DFT results

Crystal  Symmetry  System  Theory  Remark  Result  experiment
SbTe  P63/mmc  started as wurtzite  DFT (r2SCAN)  doubtful: it includes the strain energy of another functional's geometry  relative energy vs. the P-3m1 polymorph 348.3 meV/atom  -
ordered Sc0.5Al0.5N  #33  -  DFT (PBE)  -  cell volume per atom 12 Å^3/atom  -
wurtzite BP  -  biaxial ε∥ = -1%, (0001) plane  DFT (PBE)  -  directional harmonic mean hole mass ⟨1/mh*⟩⁻¹ 0.364 m_0; strain-induced change in total energy 3.869 meV/atom; avg. in-plane stress (+ = tension) -4.777 GPa  -
WGe2  #139  -  DFT (PBEsol)  -  lattice parameter a 3.306 angstrom; lattice parameter c 8.196 angstrom; density 12.20 g/cm³; avg. NN distance rNN 2.676 angstrom; shortest W–neighbor distance in the first coordination shell 2.692 angstrom; distance from W to its farthest first-shell neighbor 2.764 angstrom  a = 3.32, c = 8.192 Å (β, C11b MoSi2-type, high-pressure synthesised phase), density 12.1 g/cm³ (MoSi2 type, X-ray density, Ge-rich limit of homogeneity range, X-ray powder diffraction)